DFT results

Compound	Symmetry	Method	Volume [Å3/atom]
LiNaO8Cl2	Amm2	RPBE+D3	13.4